Computed values

With r2SCAN+rVV10, we obtain for polar orthorhombic (Pca21) ZrO2 with Al on 6.25% of the cation sites and compensating vacancies on 1.56% of the O sites (Zr30Al2O63 SQS supercell, one configuration, matched to the polar phase's (001) plane at 0% biaxial strain, own lowest-energy orientation) (remark: not checked against measurements) a theoretical energy gap (counting any defect levels) of 4.0 eV. With hybrid DFT (HSE06), we obtain for Al0.83Sc0.17N (wurtzite), Gd content 8.33% of cation sites (zero stress, one Al36Sc8Gd4N48 special quasirandom structure (SQS)) (remark: this method missed its lab check; 4f levels left out) a theoretical energy gap (counting any defect levels) of 4.5 eV. With HSE06 on r2SCAN+rVV10 geometries, we obtain for Pca2₁ ZrO2 with Sc on 3.12% and Ta on 3.12% of the cation sites (no applied stress, one quasirandom Zr30ScTaO64 supercell, single-domain homogeneous reversal, Pbcm-mediated, O crossing from one side of the cation planes to the other) a theoretical energy gap (at the transition state) of 5.3 eV. Calculations on Cr-doped layered hexagonal AlN (41.7% of cation sites, layers held flat) (zero stress, one Al28Cr20N48 special quasirandom structure (SQS)) with DFT-PBEsol (remark: the same calculation in HSE06 missed its lab check; an electronic state is unsure; a structure has almost no gap, so the k-mesh may be too coarse) yield a theoretical energy gap (counting any defect levels) of 0.0 eV. Calculations on tetragonal Hf0.5Zr0.5O2 in P42/nmc with La at 12.5% and Ge at 6.25% of the cation sites and O vacancies at 3.12% of the O sites for charge neutrality (zero stress, one Hf13Zr13La4Ge2O62 special quasirandom structure (SQS)) with hybrid DFT (HSE06) (remark: not checked against measurements; the tetragonal cell is distorted, and is tetragonal only on average) yield a theoretical energy gap (counting any defect levels) of 5.4 eV. With HSE06 on r2SCAN+rVV10 geometries, we obtain for ZnO (wurtzite), Mg content 16.7% of cation sites ((0001) film, equibiaxial strain -3%, one SQS realization, cell contents Zn40Mg8O48) (remark: this method missed its lab check) a theoretical energy gap (counting any defect levels) of 2.9 eV. With DFT (LDA), we obtain for rock salt ZnO with Be on 4.17% of the cation sites (stress-free, one quasi-random Zn46Be2O48 cell) (remark: the same calculation in HSE06 missed its lab check) a theoretical energy gap (counting any defect levels) of 1.2 eV. Calculations on Be-alloyed rock-salt MgO containing 2 Be in place of Mg per 16 formula units (-2% biaxially strained (001) film, modeled by one quasi-random P1 supercell) with HSE06 on r2SCAN+rVV10 geometries (remark: not checked against measurements) yield a theoretical energy gap of 6.7 eV.